{"compound": "Ca3Au4In2Ga2", "space_group": "P-3m1", "method": "r2SCAN meta-GGA", "Drude plasma frequency [eV]": 4.75, "root-mean-square Fermi velocity [×10⁵ m/s]": 6.71, "resistivity–mean free path product (ρλ) [×10⁻¹⁶ Ω m²]": 15.9, "lowest Drude plasma frequency [eV]": 4.37, "largest intraband plasma frequency [eV]": 4.94, "figure of merit ρλ along the optimal transport axis [×10⁻¹⁶ Ω m²]": 14.9}
{"compound": "SrZnSb", "space_group": "C2/m", "method": "r2SCAN + spin-orbit coupling", "spin splitting of the valence band [meV]": 0.00, "valence-band linear Rashba/Dresselhaus spin-splitting coefficient [eV Å]": 0.00, "conduction-electron spin splitting [meV]": 0.00, "conduction band spin splitting parameter αc [eV Å]": 0.00}
{"compound": "Ba2PN3", "space_group": "P-1", "method": "r2SCAN meta-GGA", "electric field gradient (EFG) Vzz at phosphorus nuclei [×10²¹ V/m²]": -4.52, "electric field gradient asymmetry η at the phosphorus nucleus": 0.89}
{"compound": "Ca3Ni4Ga2", "space_group": "C2/m", "method": "r2SCAN meta-GGA", "Drude plasma frequency [eV]": 4.00, "root-mean-square Fermi velocity [×10⁵ m/s]": 4.60, "resistivity–mean free path product (ρλ) [×10⁻¹⁶ Ω m²]": 15.2, "lowest Drude plasma frequency [eV]": 2.22, "largest intraband plasma frequency [eV]": 5.67, "figure of merit ρλ along the optimal transport axis [×10⁻¹⁶ Ω m²]": 8.46}